rhombohedral C5Si4Ti (R3m), P-on-C substitution (P_C) (site 2 of 5), 1 in every 20 substituted
functional: PBE
energy of substitution: 1.40 eV

monoclinic Al4As5Ga4P3 (Pm), Ge-on-P substitution (Ge_P) (next to 2 Al and 2 Ga), 1 in every 6 substituted
functional: revPBE
remark: doubtful: it includes the strain energy of another functional's geometry
energy of substitution: 1.69 eV

PtBiSb (R3), In substituting for Sb (site 2 of 2), 1 in 8
functional: PET-OMAD-S (machine-learned potential)
energy of substitution: 0.47 eV

CsAuTe (Pmma), Sb substituting for Te, under -2.4% of biaxial strain in the (001) plane, 1 in 8
functional: PET-OMat-S+D3(BJ) (machine-learned potential)
energy of substitution: 1.38 eV

monoclinic ordered In0.5Ga0.5P (Pm), C-on-P substitution (C_P) (site 4 of 6), 1 in every 12 substituted
functional: PET-OMat-S (machine-learned potential)
energy of substitution: 2.71 eV

trigonal C4NbSi3 (P3m1), vanadium-on-Nb substitution, 1 in every 4 substituted
functional: r²SCAN+rVV10
remark: doubtful: it includes the strain energy of another functional's geometry
energy of substitution: -0.96 eV

chalcopyrite cadmium germanium phosphide (I-42d), Mg-on-Cd substitution (Mg_Cd), 1 in every 8 substituted
functional: r²SCAN
energy of substitution: -0.97 eV

orthorhombic ordered TaAs0.5P0.5 (Imm2), Ge-on-P substitution (Ge_P), 1 in every 9 substituted
functional: PET-OMat-S (machine-learned potential)
energy of substitution: 1.68 eV

β-InSe (P63/mmc), As substituting for Se, 1 in 16
functional: PBE+D3
remark: doubtful: it includes the strain energy of another functional's geometry
energy of substitution: 1.50 eV

InN (F-43m), Sn substituting for In, 1 in 16
functional: PBEsol
remark: doubtful: it includes the strain energy of another functional's geometry
energy of substitution: -0.09 eV

Hf3ZnN (Cmcm), O substituting for N, 1 in 6
functional: r²SCAN
energy of substitution: -1.32 eV

tetragonal C3Hf2Ti (I4/mmm), N-on-C substitution (N_C) (next to 5 Hf and 1 Ti), 1 in every 15 substituted
functional: r²SCAN
remark: doubtful
energy of substitution: -2.25 eV